Computed values

Compound, Space group, System, Theory, Remark, Result
Sc₂Al₃, Fdd2, -, r2SCAN+rVV10, -, energy of formation -0.45 eV/atom
AuCu3-type ScGa₃, -, -, LDA, -, shear modulus 47 GPa; Young's modulus 121 GPa
Th₂Sb₃Se, P4mm, -, r2SCAN+rVV10, -, bulk modulus 84 GPa
InSb₄Te₇, P-3m1, -, r2SCAN+rVV10, -, computed band gap 0.00 eV
Gd3AlO6, Cmc21, -, "PBEsol, at the ground state's structure", -, estimated depth of Ce³⁺'s 5d level below the conduction band 0.47 eV
Hf₄CN₃(01-18) slab, R-3m, -, r²SCAN, -, work function 2.33 eV
Cu₂Au₂Zn₇, C2/m, -, r²SCAN, -, density 10.21 g/cm³; energy above competing phases 14 meV/atom; cohesive energy 2.40 eV/atom; states at Fermi level 0.20 per eV per atom
KBS2, R-3c, (10-11) surface, band alignment in G0W0 (on r2SCAN's bands), about 1.0 eV less on a face of like energy, ionisation energy by G0W0 6.99 eV; electron affinity by G0W0 at the most stable face 2.11 eV
Rb₂ZnGeTe₄, I-42m, -, r²SCAN, -, energy of formation -0.73 eV/atom
Sr₂TaMoO₆, I4/m, -, r2SCAN+rVV10, -, largest atomic moment 1.47 μB; magnetisation 0.00 T; lead of parallel spins over the best other order -120 meV per magnetic atom
LaCu3Ru4O12, Im-3, -, GGA-PBEsol, the magnetic order is undecided, largest atomic moment 0.21 μB; magnetisation 0.09 T; size of the spin polarisation at Fermi level 7 %; lead of parallel spins over the best other order 1 meV per magnetic atom
HfTi₃N(10-1) slab, C2/m, -, r²SCAN, -, work function 4.12 eV
Ru₆₃Sb, Fmm2, -, r²SCAN, -, energy of formation 0.01 eV/atom
Mg₂HgTe₃, Cc, F interstitial, "r2SCAN+rVV10, against HSE06's band edges", -, "defect's donor level, below the conduction-band bottom 1.64 eV; defect's acceptor level, above the valence-band top 0.44 eV; defect's deepest level, from the nearer band edge 0.44 eV"
Sc₂GeTe₄, C2/m, -, r2SCAN+rVV10, -, density 5.40 g/cm³; energy above competing phases 52 meV/atom; cohesive energy 4.19 eV/atom
LuAl₃C₃, P6₃/mmc, -, HSE, -, computed least direct gap 2.00 eV; computed band gap with spin-orbit coupling 0.70 eV